Computed values

DFT-HSE06 run on diamond cubic Si (Fd-3m, no. 227), substitutional germanium neighboring carbon at an interstitial site, charge -1, spin 1/2, about Cs symmetry, nucleus: Si with 4 Si at 2.32 to 2.36 Å, 3.69 Å from the atom with the most spin, mean of 2 alike (remark: the isotropic part lacks core polarization) finished: ²⁹Si A-tensor principal component of least magnitude = -19.2 MHz, ²⁹Si principal hyperfine coupling constant (intermediate in magnitude) = -20.2 MHz, largest-magnitude principal value of the ²⁹Si hyperfine tensor = -27.5 MHz